DFT results

When Mn3ZnN (Pm-3m) is measured, the ordered moment is 1 μB (cubic, for Mn, 4.2 K, Mn II site). When Mn₃ZnN antiperovskite is calculated with r2SCAN meta-GGA, the maximum local magnetic moment is 3.02 μ_B, the magnetization is 0.00 T, the Fermi-level spin polarization magnitude is 0.0 % and the FM stabilisation energy against the most favourable competing order is -23 meV per magnetic atom.

When B4 Pt1 Ti3 (#187) is calculated with DFT (PBE), the volume per atom is 11 Å³/atom.

When Cs1 Dy1 S2 (#194) is calculated with r2SCAN+rVV10, the crystallographic density Dx is 5.24 g/cm3 and the ΔE vs. competing phases is -153 meV atom⁻¹.

We ran r2SCAN+U on F6 Fe1 Zr1 (#2) and found that its calculated electronic band gap is 3.0 eV.

When O11 S2 Te1 Zn3 (#1) is calculated with r2SCAN meta-GGA, the ΔEf is -1.5 eV per atom.

We ran r2SCAN+rVV10 on Cu1 La1 Mg1 S3 (#63) and found that its B0 is 82 GPa.

We ran r2SCAN meta-GGA on C1 N1 V2 (#123) (no spin) and found that its G is 212 GPa and its E is 524 GPa.

We ran DFT (PBE) on F3 K1 V1 (#176) and found that its ΔEf is -2.6 eV per atom.